DFT results

Within HSE06, Sn2Si5CGe6 [P1] is found to have a calculated largest E_g near the Fermi energy of 0.910 eV and a calculated ε(lowest unoccupied) − ε(highest occupied) of 0.910 eV.
Within HSE06, Ca1 H1 Sb1 Zn1(11-20) surface [R3m] (4.3-Å-thick slab) is found to have a slab thickness between the outermost nuclei of 2.916 Å and a minimum interatomic distance of 1.683 Å.
Cu3 Ga3 Hf2 Ti1 [Amm2] was studied in GGA-PBEsol, where its formation enthalpy equals -0.39 eV per atom.
A neutral magnesium-on-scandium antisite (MgSc) in Hf1 Mg1 Sc2 [P4/mmm] (cell size N_atoms = 48) was studied in AM05, where its density of states within about 0.4 eV of the Fermi energy equals 1.073 states/eV per atom.
Within PET-OMAD-S (machine-learned potential), Ag2 Al1 Ga1 Y1 [P4/nmm] is found to have an elastic modulus C44 of 44.72 GPa, a ν_VRH of 0.349, a v_L (polycrystal) of 4.318 km s⁻¹, a S-wave velocity of the polycrystalline material of 2.079 km s⁻¹ and a θ_D from elastic constants of 260.2 K.
Within GGA-PBEsol, Ba1 Sn2 Te3 [Pmc2_1] is found to have a formation enthalpy of -0.74 eV per atom.
Yttrium on the barium site (YBa) (10-fold site) in B1 Ba1 S3 [P1] (1 out of 6) was studied in AM05 (remark: doubtful: the moment doesn't fit the electron count, so bands are partly filled on this k-mesh), where its total spin moment per cell equals 0.852 Bohr magnetons and its maximum local spin moment equals 0.095 Bohr magnetons.
Within MS-B86bl, Cs2 F12 Ge1 K2 Sn1 [C2] is found to have an effective mass of electrons of 0.89 m_0.
The (11-20) surface of Ti4InGeC2 [P-6m2] (6.2 Å film) was studied in r2SCAN+SOC, where its calculated bandgap energy equals 0.00 eV.
Germanium on the aluminum site (GeAl) (site 2 of 3) in Al3 As8 In5 [Cm] (1 out of 6) was studied in r2SCAN+rVV10 (remark: doubtful: it includes the strain energy of another functional's geometry), where its ΔE_sub equals 1.85 eV.
Within BEEF-vdW, Ir1 Mg1 Pt1 Zn1 [F-43m] is found to have a density of states within about 0.4 eV of the Fermi energy of 0.315 states/eV per atom.
dicesium selenide(010) surface [Fdd2] (14.4-Å-thick slab) was studied in GGA-PBEsol, where its CBM depth below vacuum equals 0.97 eV.
A neutral vacant platinum site (VPt) in Cu1 Pt1 Sb1 [F-43m] (cell size N_atoms = 24) was studied in optB86b-vdW, where its density of states within about 0.4 eV of the Fermi energy equals 0.495 states/eV per atom.
Within HSE12s, a nanosheet of Hf3 S4 Se1 Te1 [Cm] (2-layer) is found to have a calculated bandgap energy of 0.66 eV.
Within GGA-PBEsol, MgZrO3 [I4/mcm] is found to have a calculated bandgap energy of 2.00 eV.
Be1 Te2 Zn1 [I-42d] was studied in HSE06, where its calculated smallest valence-to-conduction band gap at the same k-point equals 2.854 eV.